Simulation summary

shcherbinaite-structured V₂O₅ (001)/Ir (001) interface; r²SCAN+rVV10; interfacial separation 1.63 Å
Pd(111) on TiSi(001) (FeB structure); r²SCAN+rVV10; interfacial separation 1.44 Å
lithium niobate-structured LiTaO₃ (112̄0)/TiAl (101) interface; r²SCAN+rVV10; interfacial separation 2.00 Å
anti-CdI2-structured Ta₂C (0001)/Ti (0001) interface; r²SCAN+rVV10; interfacial separation 2.44 Å
ZrO₂ (001) (baddeleyite type)/In (101) interface; r²SCAN+rVV10; interfacial separation 2.21 Å
In(101) on Li-ended LiAlO2(101) (γ-LiAlO2 structure); r²SCAN+rVV10; interfacial separation 1.89 Å
B-type pentoxide-structured Nb₂O₅ (100)/Cu (001) interface; r²SCAN+rVV10; interfacial separation 1.73 Å
ZrO₂ (110) (polar orthorhombic hafnia type)/Ta (110) interface; r²SCAN+rVV10; interfacial separation 1.43 Å
HfO₂ (001) (tetragonal zirconia type)/Ni (001) interface; r²SCAN+rVV10; interfacial separation 1.61 Å
Mo(110) on ZrO2(100) (polar orthorhombic hafnia structure); r²SCAN+rVV10; interfacial separation 1.48 Å
Pt(111) on ZnTiO3(0001) (ilmenite structure); r²SCAN+rVV10; interfacial separation 2.17 Å
fluorite-structured PbF₂ (111)/NiAl (110) interface; r²SCAN+rVV10; interfacial separation 2.03 Å
Sr-terminated orthorhombic perovskite-structured SrZrO₃ (101)/Re (0001) interface; r²SCAN+rVV10; interfacial separation 2.58 Å
Ni(001) on V-ended V3Si(111) (A15 structure); r²SCAN+rVV10; interfacial separation 1.31 Å
La-terminated X1 oxyorthosilicate-structured La₂SiO₅ (010)/Tl (0001) interface; r²SCAN+rVV10; interfacial separation 2.67 Å
valentinite-structured Sb₂O₃ (100)/Ag (111) interface; r²SCAN+rVV10; interfacial separation 2.65 Å
spinel-structured MgGa₂O₄ (001)/Co (0001) interface; r²SCAN+rVV10; interfacial separation 2.24 Å
Ni(001) on Ga2O3(100) (β-gallia structure); r²SCAN+rVV10; interfacial separation 2.07 Å
paratellurite-structured TeO₂ (100)/Pt (111) interface; r²SCAN+rVV10; interfacial separation 1.95 Å
Sc(0001) on CaMoO4(001) (scheelite structure); r²SCAN+rVV10 (remark: the interface didn't stay intact); interfacial separation 0.61 Å
β-YF3-structured YF₃ (111)/Sn (100) interface; r²SCAN+rVV10; interfacial separation 2.50 Å
fluorite-structured NiSi₂ (110)/Pt₃Sn (111) interface; r²SCAN+rVV10; interfacial separation 2.05 Å
rock salt-structured LiF (001)/Ca (001) interface; r²SCAN+rVV10; interfacial separation 2.63 Å
bixbyite-structured Sc₂O₃ (110)/Y (0001) interface; r²SCAN+rVV10; interfacial separation 1.81 Å